With transition-state theory on HSE06-D3(BJ)//r²SCAN+rVV10, we obtain for bis(acetylacetonato)dicarbonylruthenium adsorbed on a full inhibitor layer of acetic acid (bound by AcOH + OH* → C2H3O2* + H2O; 3.4 per nm²), less one molecule per cell, on amorphous SiO2 with 4.1 OH per nm² (1.45 nm² cell) (remark: not checked against measurements; one patch of a glass that a learned potential made; the slab has a lower form; with estimated vibrations) an Arrhenius activation energy for molecular desorption (250 °C) of 0.95 eV, a log10 of the rate constant for non-dissociative desorption in s⁻¹ at 150 °C of 7.3, a log10 of the rate constant for non-dissociative desorption in s⁻¹ at 250 °C of 9.5 and a log10 of the rate constant for non-dissociative desorption in s⁻¹ at 350 °C of 11.0.